Calculated properties

| compound | symmetry | theory | shear modulus [GPa] | Young's modulus [GPa] |
|---|---|---|---|---|
| ordered Cd0.5Zn0.5O | Pna2_1, orthorhombic | r2SCAN+rVV10 | 25 | 70 |